{"formula": "V3Au5", "sg": "Amm2", "case": "on the lattice of V3Ir5", "xc": "DFT-PBEsol", "remark": "doubtful", "density of states N(E) averaged over approximately E_F ± 0.2 eV [states/eV per atom]": 1.021, "degree of spin polarisation around E_F [%]": 18.49, "maximum local spin moment [μB]": 1.196}
{"formula": "MnP-type nickel monosilicide", "case": "uniaxial strain ε = +0.75% along [010]", "xc": "rev-vdW-DF2", "density of states N(E) averaged over approximately E_F ± 0.2 eV [states/eV per atom]": 0.274, "ΔE vs. the undeformed cell [meV/atom]": 0.199, "σ (uniaxial, tension positive) [GPa]": 0.985}